Within rev-vdW-DF2//r2SCAN+rVV10, the reaction Ru(tmm)(CO)3 → C7H5O3Ru* + H* (by C-H scission; Ru(tmm)(CO)3 = tricarbonyl(trimethylenemethane)ruthenium) at a full inhibitor layer of ethanol (bound by EtOH → C2H5O* + ½ H2; 5.7 per nm²), less one molecule per cell, on clean ruthenium (0001) surface (1.57 nm² surface unit cell) (remark: not checked against measurements; no path to this product was searched; the inhibitors move aside, over an unknown barrier) is found to have a reaction energy from the separated reactants to the adsorbed products of -1.90 eV.